elemental silicon (space group #227), interstitial B at the perfect 60° dislocation, Burgers vector 1/2⟨110⟩, line along ⟨110⟩, glide plane (111), core structure: glide set, with a 5/7 ring and its core atoms paired along the line, one defect per 15.4 Å of line | DFT-r2SCAN | nearest-neighbour distance of B in the bulk, charge state +1 2.02 Å | Lowdin charge of B, bulk defect in charge state +1 -0.68 e